Computed values

LiSbS2 (I41/amd), 4 GPa; r2SCAN meta-GGA (remark: doubtful: it includes the strain energy of another functional's geometry); H − H(Pmmm) -311.4 meV per atom
RbPbI2Br (Pmmm), at 1.5 GPa, started as P21/m; PET-OMat-S (machine-learned potential); H − H(Pmmm) 0.000 meV per atom